First-principles data

crystal	system	functional	remark	core-level Rh 3d5/2 binding energy (from the Fermi level, calibrated to one measured line) [eV]	core-level Rh 3d5/2 binding-energy shift (relative to the substrate's own line) [eV]
clean Rh(111)	surface Rh atom (bonded to 9 Rh, and to O of the adsorbate; 0.1 Å above the adsorbate-free surface's top heavy atom; one of 3 alike) beside intact adsorbed Ti(OMe)4, at a coverage of 1.01/nm²	RPBE ΔSCF on r²SCAN+rVV10 geometries	its lab check passed, but had no case like this	307.10	-0.12